Calculated properties

- ZrGeO4 (I41/a), Si substituting for Ge, 25% Si: GGA-PBEsol calculated widest gap near the Fermi level 3.957 eV, calculated gap between filled and empty levels 3.957 eV
- Ba2MgGa2As4 (C2/m): SevenNet-0 (machine-learned potential) elastic Debye temperature 191.2 K
- Zn3CuS4 (P-43m): PET-OMAD-S (machine-learned potential) elastic Debye temperature 295.8 K
- AgInS2 (R3m), V_{S}^× (6-fold site), simulation box of 28 atoms: HSE calculated widest gap near the Fermi level 1.377 eV, calculated gap between filled and empty levels 1.377 eV [measured: undoped AgInS2 (phase not stated): band gap 1.9 eV]
- V3Mo2Rh (P4/mmm): MACE-MPA-0 (machine-learned potential) bulk modulus 252 GPa
- MgIn2HfO6 (R3), neutral H interstitial, 40-atom cell, from the pure elements: r²SCAN defect formation energy 1.8 eV
- Sc5Ge3 (P63/mcm): r²SCAN density of states within about 0.4 eV of the Fermi level 0.576 states/eV per atom
- NaLiH2Se2 (Pnn2): r²SCAN static permittivity 7
- Mg2Y3Au3In(010) (Amm2), t_film = 13.0 Å: r²SCAN work function 3.5 eV
- Sc2Rh6B (Fm-3m), V_{Sc}^×, simulation box of 36 atoms: HSE density of states within about 0.4 eV of the Fermi level 0.571 states/eV per atom
- Ca9Sn3O2 (P-3m1), In substituting for Sn (site 2 of 2), 1 in 6: GGA-PBEsol substitution energy 1.1 eV
- Ir2ZnAl (P4/mmm), neutral Ir vacancy, 32-atom cell: HSE12 density of states within about 0.4 eV of the Fermi level 0.232 states/eV per atom